Calculated properties

Formula	Symmetry	Theory	ε_s
trigonal LaGeTaO6	P312	r2SCAN	22
rhombohedral CoAlO3	R-3	r2SCAN	10
orthorhombic NaOH·2H2O	Amm2	r2SCAN+rVV10	9
NaAlMo2O8	C2/c	r2SCAN	8
CsLuO2	R3m	r2SCAN	17
tetragonal KMg2Cd2As3	P-4m2	r2SCAN	19
orthorhombic ScTeCl	Cccm	r2SCAN+rVV10	15
tetragonal NaTcO4	I-42m	r2SCAN	6
rhombohedral PbBi2Po2S2	R-3m	r2SCAN+rVV10	107
delafossite CuScO2	R-3m	r2SCAN	13
monoclinic CsAuP	C2/m	r2SCAN+rVV10	11
hexagonal Ba4OBr3Cl3	P63mc	r2SCAN+rVV10	8